Calculations on Sc3In2GaN6 in C2/m with PBEsol yield an In–neighbour distance averaged over the 6 closest atoms of 2.294 angstrom and a Ga–neighbour distance averaged over the 6 closest atoms of 2.204 angstrom.